Within r2SCAN molecular dynamics, the recoil ejection of N from the surface of bare TiN(111), ending in Ti (N sitting 1.14 Å below the top atom, 6-fold coordinated to substrate Ti, kicked straight out along the normal, lateral cell area 0.93 nm², 0 K) (remark: not checked against measurements; r2SCAN probably overstates the slab's magnetism) is found to have an estimated residual outward kinetic energy of N after escape, for a recoil energy of 9.892 eV of 0.49 eV and an estimated residual outward kinetic energy of N after escape, for a recoil energy of 12.44 eV of 3.14 eV.